Simulation summary

Formula & Case & Functional & Result \\
\hline
OAT transition state for RuH$_{2}$(PF$_{3}$)$_{3}$ + N$_{2}$O giving RuH$_{2}$(O)(PF$_{3}$)$_{3}$ + N$_{2}$ in the gas phase & triplet path, step 1 of 2 & ωB97X-D3(BJ) & N-O distance (bond that the reaction breaks) 1.30 Å; N-O Mayer bond order (bond that the reaction breaks) 1.16; Ru-O distance (bond that the reaction forms) 2.41 Å; Ru-O Mayer bond order (bond that the reaction forms) 0.37 \\
reactant complex of the gas-phase oxygen transfer Rh(EtCp) + N2O → RhO(EtCp) + N2 & triplet & ωB97X-D3(BJ) & N-O distance (bond that the reaction breaks) 1.18 Å; N-O Mayer bond order (bond that the reaction breaks) 1.83; Rh-O distance (bond that the reaction forms) 4.34 Å; Rh-O Mayer bond order (bond that the reaction forms) 0.03 \\